DFT results

| compound | symmetry | system | method | electron affinity χ [eV] |
|---|---|---|---|---|
| K2ThAu2Te4 | C2/m | (100) surface, 8.1 Å film | DFT-PBEsol | 3.86 |